Calculated properties

With N12, we obtain for ordered Hf0.2Zr0.4Ti0.4N (space group I4mm) a density of states within about 0.2 eV of the Fermi level of 0.407 states/eV per atom.